crystal  space group  case  method  remark  defect formation enthalpy ΔH<sub>f</sub> [eV]
In3Ga2P5  Imm2  neutral Cu interstitial, 30-atom cell, from the pure elements  LDA  doubtful: it includes the strain energy of another functional's geometry  1.62
Rb<sub>2</sub>P<sub>3</sub>  Fmmm, no. 69  neutral F interstitial defect, supercell of 30 atoms, under phosphorus-rich conditions  r²SCAN+D3(BJ)  -  -3.19
HfTa<sub>5</sub>C<sub>6</sub>  P4/mmm, no. 123  neutral C monovacancy (site 4 of 4), 48-atom simulation cell, with respect to the elemental phases  BEEF-vdW  doubtful: it includes the strain energy of another functional's geometry  0.57
Ga<sub>2</sub>Al<sub>2</sub>P<sub>3</sub>As  Pm, no. 6  neutral antisite Ga on the Al sublattice (next to 2 As and 2 P), 32-atom simulation cell, with respect to the elemental phases  TM  doubtful: it includes the strain energy of another functional's geometry  0.26
Zr<sub>2</sub>Ru<sub>3</sub>PdSi<sub>3</sub>  Amm2, no. 38  neutral Ru monovacancy (site 2 of 2), 36-atom simulation cell, with respect to the elemental phases  HSE06  doubtful: it includes the strain energy of another functional's geometry  1.79
Ca<sub>2</sub>Ir<sub>2</sub>GeSi  P4mm, no. 99  neutral Ca monovacancy (14-fold site), 24-atom simulation cell, with respect to the elemental phases  r²SCAN+rVV10  -  2.24
Co<sub>2</sub>Te<sub>2</sub>ClBr  Pmm2, no. 25  neutral Te monovacancy (site 2 of 2), 24-atom simulation cell, with respect to the elemental phases  BEEF-vdW  doubtful: it includes the strain energy of another functional's geometry  1.60
Mg<sub>2</sub>VIn<sub>3</sub>S<sub>8</sub>  R-3m, no. 166  neutral S monovacancy (next to 2 In, 1 Mg and 1 V), 28-atom simulation cell, with respect to the elemental phases  SevenNet-0 (machine-learned potential)  -  1.89
Ti<sub>5</sub>Al<sub>11</sub>  P4mm, no. 99  neutral antisite Ti on the Al sublattice (site 1 of 7), supercell of 32 atoms, under titanium-rich conditions  TM  doubtful: it includes the strain energy of another functional's geometry  -0.23
Mg<sub>3</sub>Hf<sub>2</sub>  R-3m, no. 166  neutral Mg monovacancy (next to 12 Mg), supercell of 35 atoms, under magnesium-rich conditions  PET-MAD-S 1.6 (machine-learned potential)  -  0.96
HfZrCS  P-6m2, no. 187  neutral S monovacancy (next to 6 Zr), 32-atom simulation cell, with respect to the elemental phases  MS-PBEl  doubtful: it includes the strain energy of another functional's geometry  4.00
MgZr<sub>3</sub>Pd<sub>12</sub>  P4/mmm, no. 123  neutral antisite Mg on the Pd sublattice (site 3 of 5), 32-atom simulation cell, with respect to the elemental phases  r2SCAN  -  1.03